| Compound | Space group | Theory | Optical absorption edge at 1 μm⁻¹ (direct transitions only) [eV] | Computed excess of the optical onset over the energy gap [eV] | Optical absorption edge at 10 μm⁻¹ (direct transitions only) [eV] | 589 nm absorption coefficient due to k-conserving transitions [per μm] | η_max of an ideal 0.5 μm thick solar cell (direct transitions only) [%] |
|---|---|---|---|---|---|---|---|
| F7Na2Nb | C2/c, #15 | r2SCAN shifted to the HSE06 gap | 7.02 | 0.06 | 7.32 | 0.00 | 0.0 |